Computed values

Within r2SCAN meta-GGA, Si3N4 (P63/m) (β-Si3N4-type structure, in shear on (01-10) along [2-1-10], other stresses relaxed) (remark: past the peak, where the crystal may have given way) is found to have a separation of the silicon–nitrogen neighbours most extended by the load when sheared to 20.6% strain of 1.790 Å.